At the DFT-LDA level, the (110) surface plane of CrHfN2W2 [P4mm, no. 99] (8.6 Å film) (remark: doubtful) shows an E_surf of 2.34 J m-2.

At the DFT (PBE) level, the (100) surface plane of O4TiV [I-4m2, no. 119] (5.6 Å film) shows an E_surf of 0.48 J m-2.